Q: What does harmonic transition-state theory on RPBE//rev-vdW-DF2 give for the reaction AlH(CH3)2Br* + TiBr3* → Al(CH3)2Br* + TiHBr3* on Al-terminated Al3Ti(110) (remark: the program warned about an electronic state; the path may rise further; only an estimate, as no saddle converged; further bonds break past the saddle)?
A: The log10 of the forward rate constant in s⁻¹ at 200 °C, per site at unit coverages is 6.0, the log10 of the forward rate constant in s⁻¹ at 300 °C, per site at unit coverages is 7.2 and the log10 of the forward rate constant in s⁻¹ at 400 °C, per site at unit coverages is 8.1.

Task: estimate the harmonic transition-state theory on r²SCAN+rVV10//rev-vdW-DF2 result for BH$_{2}$OH(ads) → BH$_{2}$(ads) + OH(ads) on Mo(111) (remark: the same calculation in rev-vdW-DF2 missed its lab check on barriers).
Answer: log₁₀ of the forward rate constant k$_{f}$ (s⁻¹) at 200 °C 9.7, log₁₀ of the forward rate constant k$_{f}$ (s⁻¹) at 300 °C 10.3, log₁₀ of the forward rate constant k$_{f}$ (s⁻¹) at 400 °C 10.8, base-10 logarithm of the per-site reverse rate constant in s⁻¹ at 300 °C and unit coverages 4.8 and log10 of the reactive sticking coefficient at 300 °C 0.0

Q: What does harmonic transition-state theory on r²SCAN+rVV10//rev-vdW-DF2 give for the reaction NH* + O* → OH* + N* on Si-terminated CoSi2(111) precovered with 5.4 SiCl per nm² (1.12 nm² surface supercell) (remark: the same calculation in rev-vdW-DF2 missed its lab check on clean surfaces' barriers; a lower minimum lies just before the saddle; only an estimate, as no saddle converged)?
A: The log10 of the forward rate constant in s⁻¹ at 200 °C, per site at unit coverages is 5.7, the log10 of the forward rate constant in s⁻¹ at 300 °C, per site at unit coverages is 7.3 and the log10 of the forward rate constant in s⁻¹ at 400 °C, per site at unit coverages is 8.4.

Q: What does harmonic transition-state theory on optB88-vdW//rev-vdW-DF2 give for the surface reaction RhCl3(ads) + AlH2(ads) → AlH2Cl(ads) + RhCl2(ads) on Rh(111) (remark: the same calculation in rev-vdW-DF2 missed its lab check on barriers; a bond is so stretched that an adsorbate may be little more than its pieces; only an estimate, as no saddle converged)?
A: The log10 of the forward rate constant in s⁻¹ at 200 °C, per site at unit coverages is 11.3, the log10 of the forward rate constant in s⁻¹ at 300 °C, per site at unit coverages is 11.5, the log10 of the forward rate constant in s⁻¹ at 400 °C, per site at unit coverages is 11.6 and the base-10 logarithm of the per-site reverse rate constant in s⁻¹ at 300 °C and unit coverages is 4.0.

Q: What does harmonic transition-state theory on rev-vdW-DF2 give for Co(CH$_{3}$CH(CH$_{3}$)NCHCNCH(CH$_{3}$)CH$_{3}$)* dissociating to Co* + CH$_{3}$CH(CH$_{3}$)NCHCNCH(CH$_{3}$)CH$_{3}$* on CoSi(100) terminated by both Co and Si (remark: this method missed its lab check on barriers)?
A: The log₁₀ of the forward rate constant k$_{f}$ (s⁻¹) at 200 °C is 0.8, the log₁₀ of the forward rate constant k$_{f}$ (s⁻¹) at 300 °C is 3.0, the log₁₀ of the forward rate constant k$_{f}$ (s⁻¹) at 400 °C is 4.6 and the base-10 logarithm of the per-site reverse rate constant in s⁻¹ at 300 °C and unit coverages is 7.3.

Q: What does harmonic transition-state theory on optB88-vdW//rev-vdW-DF2 give for the reaction H2* + F* → HF* + H* on Si-terminated C49-TiSi2(021) (axes a < c < b) (remark: the same calculation in rev-vdW-DF2 missed its lab check on barriers)?
A: The log10 of the forward rate constant in s⁻¹ at 200 °C, per site at unit coverages is -3.9, the log10 of the forward rate constant in s⁻¹ at 300 °C, per site at unit coverages is -1.6, the log10 of the forward rate constant in s⁻¹ at 400 °C, per site at unit coverages is 0.0 and the base-10 logarithm of the per-site reverse rate constant in s⁻¹ at 300 °C and unit coverages is 8.2.

Task: estimate the harmonic transition-state theory on optB88-vdW//rev-vdW-DF2 result for the reaction Ir(CH$_{2}$CCH$_{2}$)(CO)$_{3}$* → Ir(CO)$_{3}$* + CH$_{2}$CCH$_{2}$* on Si-terminated IrSi(011) (axes b < a < c) (remark: the same calculation in rev-vdW-DF2 missed its lab check on barriers).
Answer: log₁₀ of the forward rate constant k$_{f}$ (s⁻¹) at 200 °C 6.6, log₁₀ of the forward rate constant k$_{f}$ (s⁻¹) at 300 °C 7.7, log₁₀ of the forward rate constant k$_{f}$ (s⁻¹) at 400 °C 8.5 and base-10 logarithm of the per-site reverse rate constant in s⁻¹ at 300 °C and unit coverages 7.4

Q: What does harmonic transition-state theory on rev-vdW-DF2 give for the reaction Ir(CH2CHCHCH2)(Cp)* + O* → Ir(CH2CHCCH2)(Cp)* + OH* on Ir(111) (remark: this method missed its lab check on barriers; a lower path, on which other bonds change too, may exist; no saddle was found on the path)?
A: The log10 of the forward rate constant in s⁻¹ at 200 °C, per site at unit coverages is 8.9, the log10 of the forward rate constant in s⁻¹ at 300 °C, per site at unit coverages is 9.8, the log10 of the forward rate constant in s⁻¹ at 400 °C, per site at unit coverages is 10.5 and the base-10 logarithm of the per-site reverse rate constant in s⁻¹ at 300 °C and unit coverages is -15.8.

Q: What does harmonic transition-state theory on optB88-vdW//rev-vdW-DF2 give for the elementary step CHC* → CH* + C* on Al$_{3}$Ta(110) with Al termination (remark: the same calculation in rev-vdW-DF2 missed its lab check on barriers; the saddle has no imaginary mode on a rigid slab)?
A: The log₁₀ of the forward rate constant k$_{f}$ (s⁻¹) at 200 °C is 2.0, the log₁₀ of the forward rate constant k$_{f}$ (s⁻¹) at 300 °C is 3.9, the log₁₀ of the forward rate constant k$_{f}$ (s⁻¹) at 400 °C is 5.2 and the base-10 logarithm of the per-site reverse rate constant in s⁻¹ at 300 °C and unit coverages is 9.4.

Task: estimate the harmonic transition-state theory on rev-vdW-DF2 result for the reaction CH3C* → CH2C* + H* on Al/Co-terminated CoAl(110) (remark: this method missed its lab check on barriers).
Answer: log₁₀ of the forward rate constant k$_{f}$ (s⁻¹) at 200 °C 6.3, log₁₀ of the forward rate constant k$_{f}$ (s⁻¹) at 300 °C 7.3, log₁₀ of the forward rate constant k$_{f}$ (s⁻¹) at 400 °C 8.0 and base-10 logarithm of the per-site reverse rate constant in s⁻¹ at 300 °C and unit coverages 5.1

Q: What does harmonic transition-state theory on r²SCAN+rVV10//rev-vdW-DF2 give for CH$_{3}$CHC(ads) → CH$_{2}$CHC(ads) + H(ads) on TiSi(210) (Si termination, b < c < a setting) (remark: the same calculation in rev-vdW-DF2 missed its lab check on barriers)?
A: The log₁₀ of the forward rate constant k$_{f}$ (s⁻¹) at 200 °C is 8.3, the log₁₀ of the forward rate constant k$_{f}$ (s⁻¹) at 300 °C is 9.0, the log₁₀ of the forward rate constant k$_{f}$ (s⁻¹) at 400 °C is 9.4 and the base-10 logarithm of the per-site reverse rate constant in s⁻¹ at 300 °C and unit coverages is 9.3.

Task: estimate the harmonic transition-state theory on optB88-vdW//rev-vdW-DF2 result for the reaction Ti(CH3CH(CH3)O)(NH3)* → Ti(CH3CH(CH3)O)* + NH3* on N/Ti-terminated TiN(100) (remark: the same calculation in rev-vdW-DF2 missed its lab check on barriers).
Answer: log₁₀ of the forward rate constant k$_{f}$ (s⁻¹) at 200 °C 5.0, log₁₀ of the forward rate constant k$_{f}$ (s⁻¹) at 300 °C 6.3, log₁₀ of the forward rate constant k$_{f}$ (s⁻¹) at 400 °C 7.3 and base-10 logarithm of the per-site reverse rate constant in s⁻¹ at 300 °C and unit coverages 9.8

Q: What does harmonic transition-state theory on r²SCAN+rVV10//rev-vdW-DF2 give for the reaction C2* → 2 C* on Ru(0001) precovered with 11.8 F per nm² (1.02 nm² cell) (remark: the same calculation in rev-vdW-DF2 missed its lab check on clean surfaces' barriers; the layer rearranges into a higher form than its reference, and a lower one may exist; the barrier may be too high, as the path starts above the reactants' lowest state)?
A: The log₁₀ of the forward rate constant k$_{f}$ (s⁻¹) at 200 °C is -7.0, the log₁₀ of the forward rate constant k$_{f}$ (s⁻¹) at 300 °C is -3.5 and the log₁₀ of the forward rate constant k$_{f}$ (s⁻¹) at 400 °C is -1.0.

Q: What does harmonic transition-state theory on r²SCAN+rVV10//rev-vdW-DF2 give for *CH$_{3}$C(C)CH$_{3}$ → *CH$_{3}$C(C)CH$_{2}$ + *H over Ni(111) (remark: the same calculation in rev-vdW-DF2 missed its lab check on barriers)?
A: The log₁₀ of the forward rate constant k$_{f}$ (s⁻¹) at 200 °C is 4.8, the log₁₀ of the forward rate constant k$_{f}$ (s⁻¹) at 300 °C is 6.1, the log₁₀ of the forward rate constant k$_{f}$ (s⁻¹) at 400 °C is 7.1 and the base-10 logarithm of the per-site reverse rate constant in s⁻¹ at 300 °C and unit coverages is 5.9.

Q: What does harmonic transition-state theory on rev-vdW-DF2 give for the *Ta(NH)F$_{4}$ + *H → *Ta(NH)F$_{3}$ + *HF step over N-terminated ε-phase TaN(10$\bar{1}$1) (remark: this method missed its lab check on barriers; only an estimate, as no saddle converged; a reactant or product has no intact minimum)?
A: The log10 of the forward rate constant in s⁻¹ at 200 °C, per site at unit coverages is -13.2, the log10 of the forward rate constant in s⁻¹ at 300 °C, per site at unit coverages is -8.4 and the log10 of the forward rate constant in s⁻¹ at 400 °C, per site at unit coverages is -5.1.

Task: estimate the harmonic transition-state theory on RPBE//rev-vdW-DF2 result for the dissociation of adsorbed CH$_{3}$NH into adsorbed CH$_{3}$ and NH on the Si-terminated (112) surface of tetragonal MoSi$_{2}$.
Answer: log₁₀ of the forward rate constant k$_{f}$ (s⁻¹) at 200 °C -11.5, log₁₀ of the forward rate constant k$_{f}$ (s⁻¹) at 300 °C -7.2, log₁₀ of the forward rate constant k$_{f}$ (s⁻¹) at 400 °C -4.2 and base-10 logarithm of the per-site reverse rate constant in s⁻¹ at 300 °C and unit coverages -12.4

Q: What does harmonic transition-state theory on rev-vdW-DF2 give for the Langmuir–Hinshelwood reaction O* + H$_{2}$O* → 2 OH* on Pt(111) (remark: this method missed its lab check on barriers)?
A: The log10 of the forward rate constant in s⁻¹ at 200 °C, per site at unit coverages is 5.1, the log10 of the forward rate constant in s⁻¹ at 300 °C, per site at unit coverages is 6.2 and the log10 of the forward rate constant in s⁻¹ at 400 °C, per site at unit coverages is 7.1.

Q: What does harmonic transition-state theory on rev-vdW-DF2 give for PH$_{2}$(ads) → PH(ads) + H(ads) on NiSi(010) (Ni/Si termination, b < a < c) (remark: this method missed its lab check on barriers)?
A: The log₁₀ of the forward rate constant k$_{f}$ (s⁻¹) at 200 °C is 11.8, the log₁₀ of the forward rate constant k$_{f}$ (s⁻¹) at 300 °C is 12.0, the log₁₀ of the forward rate constant k$_{f}$ (s⁻¹) at 400 °C is 12.2 and the base-10 logarithm of the per-site reverse rate constant in s⁻¹ at 300 °C and unit coverages is 6.6.

Task: estimate the harmonic transition-state theory on RPBE//rev-vdW-DF2 result for CH$_{3}$CH$_{2}$CH$_{2}$N(CH$_{3}$)CH$_{3}$(a) → CH$_{3}$CHCH$_{2}$N(CH$_{3}$)CH$_{3}$(a) + H(a) on the Al-terminated (001) face of θ-CuAl$_{2}$.
Answer: log₁₀ of the forward rate constant k$_{f}$ (s⁻¹) at 200 °C -1.9, log₁₀ of the forward rate constant k$_{f}$ (s⁻¹) at 300 °C 0.5, log₁₀ of the forward rate constant k$_{f}$ (s⁻¹) at 400 °C 2.3, base-10 logarithm of the per-site reverse rate constant in s⁻¹ at 300 °C and unit coverages 1.1 and log10 of the reactive sticking coefficient at 300 °C -17.4

Q: What does harmonic transition-state theory on RPBE//rev-vdW-DF2 give for the elementary step WOF$_{4}$* + SiCl$_{3}$* → WOF$_{3}$* + SiCl$_{3}$F* on Si-terminated tetragonal WSi$_{2}$(112) (remark: further bonds break past the saddle)?
A: The log10 of the forward rate constant in s⁻¹ at 200 °C, per site at unit coverages is -1.8, the log10 of the forward rate constant in s⁻¹ at 300 °C, per site at unit coverages is 0.6, the log10 of the forward rate constant in s⁻¹ at 400 °C, per site at unit coverages is 2.3 and the base-10 logarithm of the per-site reverse rate constant in s⁻¹ at 300 °C and unit coverages is -4.0.

Q: What does harmonic transition-state theory on r²SCAN+rVV10//rev-vdW-DF2 give for Ti(CH$_{3}$)$_{2}$Cl$_{2}$* + H* → Ti(CH$_{3}$)Cl$_{2}$* + CH$_{4}$* on γ-TiAl(110) (Al termination) (remark: the same calculation in rev-vdW-DF2 missed its lab check on barriers; the slab's lower magnetic state isn't used)?
A: The log10 of the forward rate constant in s⁻¹ at 200 °C, per site at unit coverages is -3.4, the log10 of the forward rate constant in s⁻¹ at 300 °C, per site at unit coverages is -0.5 and the log10 of the forward rate constant in s⁻¹ at 400 °C, per site at unit coverages is 1.6.

Q: What does harmonic transition-state theory on optB88-vdW//rev-vdW-DF2 give for the surface reaction SiH$_{3}$SiH(a) → SiH$_{3}$(a) + SiH(a) on Si-terminated MnP-structured RhSi(011) (axes b < a < c) (remark: the same calculation in rev-vdW-DF2 missed its lab check on barriers)?
A: The log₁₀ of the forward rate constant k$_{f}$ (s⁻¹) at 200 °C is 7.0, the log₁₀ of the forward rate constant k$_{f}$ (s⁻¹) at 300 °C is 8.1, the log₁₀ of the forward rate constant k$_{f}$ (s⁻¹) at 400 °C is 8.8 and the base-10 logarithm of the per-site reverse rate constant in s⁻¹ at 300 °C and unit coverages is 4.5.

Task: estimate the harmonic transition-state theory on r²SCAN+rVV10//rev-vdW-DF2 result for the elementary step AlI* → Al* + I* on Al/Ni-terminated NiAl(110) (remark: the same calculation in rev-vdW-DF2 missed its lab check on barriers).
Answer: log₁₀ of the forward rate constant k$_{f}$ (s⁻¹) at 200 °C 4.0, log₁₀ of the forward rate constant k$_{f}$ (s⁻¹) at 300 °C 5.5, log₁₀ of the forward rate constant k$_{f}$ (s⁻¹) at 400 °C 6.5, base-10 logarithm of the per-site reverse rate constant in s⁻¹ at 300 °C and unit coverages 10.2 and log10 of the reactive sticking coefficient at 300 °C 0.0

Task: estimate the harmonic transition-state theory on optB88-vdW//rev-vdW-DF2 result for the reaction Ta((CH3)3CN)(N(CH3)2)3* → Ta(N(CH3)2)3* + (CH3)3CN* on Si-terminated TaSi2(10-12) (remark: the same calculation in rev-vdW-DF2 missed its lab check on barriers).
Answer: log₁₀ of the forward rate constant k$_{f}$ (s⁻¹) at 200 °C -0.5, log₁₀ of the forward rate constant k$_{f}$ (s⁻¹) at 300 °C 1.7, log₁₀ of the forward rate constant k$_{f}$ (s⁻¹) at 400 °C 3.3, base-10 logarithm of the per-site reverse rate constant in s⁻¹ at 300 °C and unit coverages -9.7 and log10 of the reactive sticking coefficient at 300 °C -0.5

Task: estimate the harmonic transition-state theory on optB88-vdW//rev-vdW-DF2 result for SiBr$_{2}$CH$_{3}$(ads) → SiBrCH$_{3}$(ads) + Br(ads) on HfSi(210) (Si termination, b < c < a setting) (remark: the same calculation in rev-vdW-DF2 missed its lab check on barriers).
Answer: log₁₀ of the forward rate constant k$_{f}$ (s⁻¹) at 200 °C 12.2, log₁₀ of the forward rate constant k$_{f}$ (s⁻¹) at 300 °C 12.3, log₁₀ of the forward rate constant k$_{f}$ (s⁻¹) at 400 °C 12.4 and base-10 logarithm of the per-site reverse rate constant in s⁻¹ at 300 °C and unit coverages 10.4

Q: What does harmonic transition-state theory on RPBE//rev-vdW-DF2 give for CH$_{2}$NH(ads) → CH$_{2}$(ads) + NH(ads) on W(110)?
A: The log₁₀ of the forward rate constant k$_{f}$ (s⁻¹) at 200 °C is 6.5, the log₁₀ of the forward rate constant k$_{f}$ (s⁻¹) at 300 °C is 7.7, the log₁₀ of the forward rate constant k$_{f}$ (s⁻¹) at 400 °C is 8.6, the base-10 logarithm of the per-site reverse rate constant in s⁻¹ at 300 °C and unit coverages is -3.1 and the log10 of the reactive sticking coefficient at 300 °C is 0.0.

Q: What does harmonic transition-state theory on optB88-vdW//rev-vdW-DF2 give for OSiO* ⟶ SiO* + O* at the Ni-terminated (100) facet of δ-phase Ni$_{2}$Si (lattice constants b < a < c) (remark: the same calculation in rev-vdW-DF2 missed its lab check on barriers)?
A: The log₁₀ of the forward rate constant k$_{f}$ (s⁻¹) at 200 °C is 5.8, the log₁₀ of the forward rate constant k$_{f}$ (s⁻¹) at 300 °C is 7.1, the log₁₀ of the forward rate constant k$_{f}$ (s⁻¹) at 400 °C is 8.0 and the base-10 logarithm of the per-site reverse rate constant in s⁻¹ at 300 °C and unit coverages is 10.6.

Q: What does harmonic transition-state theory on r²SCAN+rVV10//rev-vdW-DF2 give for the dissociation of adsorbed AlHCl2 into adsorbed AlCl2 and H on the Al/Sc-terminated Al3Sc(111) surface (remark: the same calculation in rev-vdW-DF2 missed its lab check on barriers)?
A: The log₁₀ of the forward rate constant k$_{f}$ (s⁻¹) at 200 °C is 13.0, the log₁₀ of the forward rate constant k$_{f}$ (s⁻¹) at 300 °C is 13.1, the log₁₀ of the forward rate constant k$_{f}$ (s⁻¹) at 400 °C is 13.1, the base-10 logarithm of the per-site reverse rate constant in s⁻¹ at 300 °C and unit coverages is 8.7 and the log10 of the reactive sticking coefficient at 300 °C is 0.0.

Task: estimate the harmonic transition-state theory on rev-vdW-DF2 result for the reaction CH2N(CH2)NH2* → CH2NCH2* + NH2* on Cu(111) (remark: this method missed its lab check on barriers).
Answer: log₁₀ of the forward rate constant k$_{f}$ (s⁻¹) at 200 °C 6.8, log₁₀ of the forward rate constant k$_{f}$ (s⁻¹) at 300 °C 8.2, log₁₀ of the forward rate constant k$_{f}$ (s⁻¹) at 400 °C 9.1 and base-10 logarithm of the per-site reverse rate constant in s⁻¹ at 300 °C and unit coverages -0.3

Task: estimate the harmonic transition-state theory on rev-vdW-DF2 result for the reaction SiBr4* → SiBr3* + Br* on Si-terminated ZrSi2(021) (axes c < a < b) (remark: this method missed its lab check on barriers).
Answer: log₁₀ of the forward rate constant k$_{f}$ (s⁻¹) at 200 °C 12.2, log₁₀ of the forward rate constant k$_{f}$ (s⁻¹) at 300 °C 12.3, log₁₀ of the forward rate constant k$_{f}$ (s⁻¹) at 400 °C 12.4, base-10 logarithm of the per-site reverse rate constant in s⁻¹ at 300 °C and unit coverages -4.5 and log10 of the reactive sticking coefficient at 300 °C -0.5

Q: What does harmonic transition-state theory on rev-vdW-DF2 give for cyclo[C(CH$_{2}$CH$_{3}$)(SiH$_{2}$)CHCHCHCH]* → cyclo[C(CH$_{2}$CH$_{3}$)(SiH)CHCHCHCH]* + H* on the Si-terminated (111) surface of NiSi$_{2}$ (remark: this method missed its lab check on barriers)?
A: The log₁₀ of the forward rate constant k$_{f}$ (s⁻¹) at 200 °C is 9.2, the log₁₀ of the forward rate constant k$_{f}$ (s⁻¹) at 300 °C is 9.9, the log₁₀ of the forward rate constant k$_{f}$ (s⁻¹) at 400 °C is 10.4 and the base-10 logarithm of the per-site reverse rate constant in s⁻¹ at 300 °C and unit coverages is 6.9.

Task: estimate the harmonic transition-state theory on rev-vdW-DF2 result for the transfer of one hydrogen atom from adsorbed CH$_{3}$O to the Mo/N-terminated β-Mo$_{2}$N(001) surface to leave adsorbed HCHO (remark: this method missed its lab check on barriers).
Answer: log₁₀ of the forward rate constant k$_{f}$ (s⁻¹) at 200 °C 5.8, log₁₀ of the forward rate constant k$_{f}$ (s⁻¹) at 300 °C 6.9, log₁₀ of the forward rate constant k$_{f}$ (s⁻¹) at 400 °C 7.7 and base-10 logarithm of the per-site reverse rate constant in s⁻¹ at 300 °C and unit coverages 2.6